First-principles data

Q: What does r2SCAN give for the (11-20) surface of Ga4BP5 in No. 160 (7.4 Å film)?
A: The VBM depth below vacuum is 5.58 eV.

Task: estimate the r2SCAN result for the (100) surface of Cs2PdI2Cl4 in I4/mmm (4.0 Å film).
Answer: VBM depth below vacuum 6.41 eV

Q: What does r²SCAN+rVV10 give for a neutral Se-site vacancy (V_{Se}) (site 2 of 2) in a sheet of Mo4S5Se2Te (36-atom cell) (remark: doubtful)?
A: The VBM depth below vacuum is 5.46 eV.

Task: estimate the HSE06 result for the (100) surface of Al2BP2As in No. 119 (7.3 Å film).
Answer: VBM depth below vacuum 5.39 eV

Experiment gives InP (F-43m) an ionisation energy of 5.85 eV.
Q: What does HSE06 give for the (001) surface of InP (indium phosphide) in No. 136 (6.2 Å film)?
A: The VBM depth below vacuum is 5.48 eV.

Task: estimate the r2SCAN result for the (001) surface of pyroxene-type FeGeO3 (5.0 Å film).
Answer: VBM depth below vacuum 4.87 eV

Task: estimate the PBEsol+D3(BJ) result for the (010) surface of Ga2AlP2Sb in No. 8 (4.0 Å film).
Answer: VBM depth below vacuum 5.46 eV

Task: estimate the BEEF-vdW result for the (11-20) surface of Rb2KAt3 in P-3m1 (10.4 Å film).
Answer: VBM depth below vacuum 5.31 eV

Q: What does HSE06 give for the (010) surface of Na2UO3 (sodium uranium oxide) in No. 12 (10.2 Å film)?
A: The VBM depth below vacuum is 2.60 eV.

Q: What does HSE06@PBE give for the (0001) surface of corundum-type Ga2O3 (4.5 Å film)?
A: The VBM depth below vacuum is 7.33 eV.

Task: estimate the HISS result for a free-standing 2D crystal of HfPt3S8 (hafnium platinum sulfide) in No. 12 (2 layers).
Answer: VBM depth below vacuum 7.16 eV

Task: estimate the r2SCAN result for the (110) surface of fergusonite LuNbO4 in No. 15 (9.3 Å film).
Answer: VBM depth below vacuum 5.79 eV

Task: estimate the r²SCAN+rVV10 result for the (010) surface of Na2CrF4 (sodium chromium fluoride) in No. 14 (14.0 Å film).
Answer: VBM depth below vacuum 2.69 eV

Task: estimate the LDA result for the (100) surface of YSc2N3 (yttrium scandium nitride) in No. 11 (11.3 Å film).
Answer: VBM depth below vacuum 3.45 eV

Task: estimate the TASK result for the (010) surface of Mg2Cd2STe3 in No. 8 (6.7 Å film).
Answer: VBM depth below vacuum 5.79 eV

Q: What does optPBE-vdW give for the (100) surface of Hg3STe2 in Imm2 (11.2 Å film)?
A: The VBM depth below vacuum is 5.33 eV.

Q: What does TASK give for the (11-20) surface of NiAs-type MgTe in P63/mmc (6.3 Å film)?
A: The VBM depth below vacuum is 5.66 eV.

Task: estimate the PBEsol result for the (11-20) surface of ScInSe2 (scandium indium selenide) in No. 160 (9.6 Å film).
Answer: VBM depth below vacuum 4.82 eV

Task: estimate the r2SCAN result for the (100) surface of CsCu5Se3 in Pmma (5.0 Å film).
Answer: VBM depth below vacuum 3.98 eV

Task: estimate the r²SCAN+D3(BJ) result for a sheet of Ag2TeI6 in P-31m (2 layers).
Answer: VBM depth below vacuum 5.98 eV

Q: What does r²SCAN+D3(BJ)-ATM give for the (010) surface of Cs2SrZn2S4 in C2/m (8.1 Å film)?
A: The VBM depth below vacuum is 4.20 eV.

Task: estimate the TASK result for the (110) surface of NaO (sodium oxide) in No. 64 (4.3 Å film).
Answer: VBM depth below vacuum 2.84 eV

Q: What does PBEsol give for a free-standing 2D crystal of Bi3InSb2Te9 (remark: doubtful)?
A: The VBM depth below vacuum is 5.16 eV.

Task: estimate the r2SCAN result for the (010) surface of InSb3Se6 in P21/m (4.1 Å film).
Answer: VBM depth below vacuum 5.23 eV

Q: What does HISS give for a (100)-cut slab of InGaN2 (indium gallium nitride) (about 8 Å thick ({11-20} on the underlying hexagonal axes), with Al for the outermost In)?
A: The VBM depth below vacuum is 6.63 eV.

Q: What does LDA give for the (100) surface of Ga2BAs2Sb in No. 44 (9.7 Å film)?
A: The VBM depth below vacuum is 5.25 eV.

Task: estimate the GAM result for the (100) surface of Ga2AlN2P in No. 44 (5.1 Å film).
Answer: VBM depth below vacuum 5.24 eV

Task: estimate the HSE06 result for the (11-20) surface of CsGeBiBr6 in P312 (3.6 Å film).
Answer: VBM depth below vacuum 6.64 eV

Task: estimate the vdW-DF3-opt1 result for the (110) surface of In2SeS in Pmn21 (11.4 Å film).
Answer: VBM depth below vacuum 5.76 eV

Task: estimate the PBEsol result for the (110) surface of WAlO4 (tungsten aluminum oxide) in No. 12 (9.7 Å film).
Answer: VBM depth below vacuum 5.40 eV

Q: What does PBEsol give for the (110) surface of monoclinic AlNbO4 in C2/m (3.6 Å film)?
A: The VBM depth below vacuum is 7.34 eV.

Q: What does PBEsol give for the (11-20) surface of HgZn2Te3 (mercury zinc telluride) in No. 156 (6.6 Å film)?
A: The VBM depth below vacuum is 5.13 eV.